Computed values

We ran rev-vdW-DF2 on Nb2SeS3 [P-3m1] (remark: doubtful: it includes the strain energy of another functional's geometry) and found that its mixing energy relative to NbSe2 and NbS2 in the P-3m1 structure is -1.022 meV per atom.